DFT results

We ran r2SCAN meta-GGA on RbBi2NbSe6 (C2/m) and found that its electron effective mass m* is 0.66 m₀.